Simulation summary

Crystal & Symmetry & experiment & Theory & Remark & Formation energy per atom [eV atom⁻¹] \\
\hline
Pb4Se2TeS & Cm & - & GGA-PBEsol & - & -0.49 \\
Al2InAu3 & P4/mmm & - & PET-OMat-S (machine-learned potential) & doubtful: it relaxed to a cell whose proportions differ from the given one's by over 8% & -0.24 \\
BePb3N2O & P4/mmm & - & BLYP & - & -0.11 \\
ZnLiKO2 & P3m1 & - & GGA-PBEsol & - & -1.55 \\
Zn3Cd2Se3Te2 & R3m & - & r²SCAN & - & -0.66 \\
Al2W3MoTi6 & I4mm & - & BEEF-vdW & - & -0.16 \\
InTi2Hf3 & Cmmm & - & DFT-LDA & - & -0.11 \\
RuNi3Si2 & P4mm & - & GGA-PBEsol & - & -0.54 \\
GaAlIn2S4 & C2 & - & GGA-PBEsol & - & -0.63 \\
In2MgBa & Fm-3m & - & r²SCAN & - & -0.33 \\
Zn3CaSeTe3 & R3m & - & PET-MAD-S 1.6+D3(BJ) (machine-learned potential) & - & -0.89 \\
Ti2Ta2GeSi & P4mm & - & AM05 & - & -0.57 \\
Zn2Pb3Se5 & C2/m & - & GGA-PBEsol & - & -0.43 \\
Sr2Ag3NaS4 & Cm & - & GGA-PBEsol & - & -1.07 \\
Ir3Cu3V2 & P-6m2 & - & AM05 & doubtful: it includes the strain energy of another functional's geometry & -0.21 \\
B2NP & Pmn21 & - & PBEsol+D3 & - & -0.59 \\
SrBaSb2As2 & Pm & - & HSE & doubtful: it includes the strain energy of another functional's geometry & -0.83 \\
LiTi2Sb3 & P-4m2 & - & OFR2 & - & -0.41 \\
Ni2In-type BaF2 & - & BaF2 (Fm-3m): formation enthalpy = -286 kcal/mol, or -4.134 eV/atom (298 K) & GGA-PBEsol & - & -3.79 \\
Al7N2P5 & R3m & - & SevenNet-l3i5 (machine-learned potential) & - & -0.61 \\
LaRbKCsI6 & R3 & - & SevenNet-0 (machine-learned potential) & - & -1.69 \\
Al2SrBa2AsP3 & Cm & - & HSE & - & -1.09 \\
BeZn3SeS3 & Pmm2 & - & HSE & - & -0.97 \\
GaAl3Y4O12 & P-1 & - & r²SCAN & - & -3.48 \\